Calculated properties

Co3Ga2Al2 [R-3m]; HISS; calculated band gap: 0.00 eV
CaMg$_2$S$_3$ [P-3m1, No. 164]; N12; calculated smallest direct gap: 3.450 eV
BSe [P-3m1, No. 164], two-dimensional (2D) nanosheet, 1L nanosheet; HSE06+BSE; binding energy of the lowest direct exciton: 0.801 eV; energy of the lowest bright exciton: 3.469 eV
FeCoPt$_2$ [I4/mmm, No. 139], (100)-oriented surface, thickness t = 5.7 Å; PBEsol; work function: 5.13 eV
BaRuSbO$_6$ [P312, No. 149], neutral H at an interstitial site, 27-atom cell, chemical potentials of the pure elements; SevenNet-l3i5 (machine-learned potential); formation energy: -0.58 eV
ordered K$_{2.5}$Li$_{0.5}$Sb [R-3m, No. 166], substitutional Mg impurity at the Li site, 1 in every 4 substituted; r2SCAN (remark: doubtful); net spin moment of the cell: 0.250 μB; largest spin moment on one atom: 0.025 μB
ordered Cd$_{0.5}$Zn$_{0.5}$O [P2, No. 3], substitutional Ga impurity at the Cd site (site 2 of 2), 1 in every 6 substituted; r2SCAN; substitution energy: -1.34 eV
CrAl7 [Fm-3m]; r2SCAN; density of states within about 0.4 eV of the Fermi level: 0.398 states/eV per atom; spin polarisation near the Fermi level: 6.54 %; largest spin moment on one atom: 3.390 μB
Zr2Te [C2/m]; LDA; density of states within about 0.4 eV of the Fermi level: 0.843 states/eV per atom
LaBiRu2O6 [R3]; r2SCAN; density of states within about 0.4 eV of the Fermi level: 0.738 states/eV per atom
Ga$_5$NAs$_4$ [Imm2, No. 44]; PBEsol (remark: without LO-TO splitting); highest zone-center phonon frequency: 561 cm-1
Ru [R-3m, No. 166], neutral monovacancy (site 1 of 2), supercell of 36 atoms; r²SCAN+D3(BJ)-ATM+SOC; density of states within about 0.4 eV of the Fermi level: 0.861 states/eV per atom
ordered LaGa$_{0.5}$Al$_{3.5}$ [P-4m2, No. 115]; PBEsol; density of states within about 0.4 eV of the Fermi level: 0.483 states/eV per atom
PtIn5 [P21/m], (100) surface, 4.2 Å film; HSE06; work function: 3.71 eV
ReOF2, Bi substituting for Re in a sheet, 1 in 8; PBEsol (remark: doubtful); ionization energy: 6.93 eV
SrNiCuSi [R3m, No. 160]; r2SCAN; volume: 18.9 Å³/atom